First-principles data

Crystal; Symmetry; Case; Functional; V_LDA [Å3/atom]; E_f (LDA) [eV/atom]
LaIrSb; Pnma; compare: mixture; DFT-LDA; 22.17; -0.879